an As vacancy near the interface of pseudomorphic In0.5Al0.5As on In0.5Ga0.5As(001) (5.1 Å into the In0.5Al0.5As from interface 1, at a site bonded to 2 Al + 2 In, Fermi level at the VBM of In0.5Ga0.5As, against grey As) was studied in DFT-HSE06 (remark: one site in one model; the defect moves or rebonds away from this site; not converged with the cell's size; not checked against measurements), where its formation energy for a defect charge of -3 equals 6.50 eV.

Within optB88-vdW//rev-vdW-DF2, CHCHCHCC* on Al-terminated Ni2Al3(10-11) (remark: the same calculation in rev-vdW-DF2 missed its lab check) is found to have an E_f (vs. CH4(g), H2(g)) of 5.24 eV.

near-interfacial O_i defect in an a-Al2O3/a-InGaZn4O7 stack (4.4 Å into the amorphous Al2O3 from interface 1, bonded to 3 Al at charge +2, bonded to 4 Al at charge -2, Fermi level at the VBM of amorphous InGaZn4O7, against O2 molecules) was studied in DFT-HSE06 (remark: one site in one model; includes a wider rearrangement of the stack; the defect moves or rebonds away from this site; not converged with the cell's size; its depth differs with its charge; not checked against measurements), where its formation energy for a defect charge of +2 equals -0.33 eV.

V_As defect in the interface region of Al2O3 on In0.5Ga0.5As(110) (3.1 Å into the In0.5Ga0.5As from interface 1, the upper (110) face of In0.5Ga0.5As against Al2O3, at a site bonded to 2 Ga + 2 In, Fermi level at the VBM of In0.5Ga0.5As, against grey As) was studied in HISS (remark: one site in one model; includes a wider rearrangement of the stack; not checked against measurements), where its formation energy for a defect charge of 0 equals 2.36 eV.